DFT results

[r2SCAN+rVV10] Si(111) with all top-layer Si atoms singly H-terminated, reaction Si-H* + Si2Cl6 → Si-Si(SiCl3)Cl2* + HCl (ligand exchange on a hydrogen-ended surface; SiCl3 = trichlorosilyl), A_cell = 1.15 nm²: change in outward electric dipole moment per cell on forming the activated complex from the unreacted surface = -0.36 e Å, Hirshfeld charge on the reacting H atom in the transition state = -0.03 e, Hirshfeld charge on the reacting Cl atom in the transition state = -0.13 e, post-step minus pre-step surface dipole moment per cell (outward positive, any released gas excluded) = -0.26 e Å